Compound & Symmetry & Functional & Magnetization M [μ_B/atom] \\
\hline
CaMn23F48 & P1 & r2SCAN+U & 0.07 \\
Mn$_2$Ge$_3$O$_8$ & C2/m, monoclinic & r²SCAN & 0.00 \\